The reaction O-H* + MoO2Cl2 → O-MoO2Cl* + HCl at a full inhibitor layer of aniline (bound by aniline + NH2* → C6H6N* + NH3; 3.8 per nm²) on amine-functionalized monoclinic HfO₂(001) bearing 3.8 bridging NH₂ and 3.8 bridging OH groups per square nanometer (cell footprint 1.06 nm²) was studied in HSE06-D3(BJ)//r2SCAN+rVV10 (remark: not checked against measurements; other bonds change too; the slab has a lower form), where its reaction energy (from the separated reactants to the separated products) equals 0.19 eV.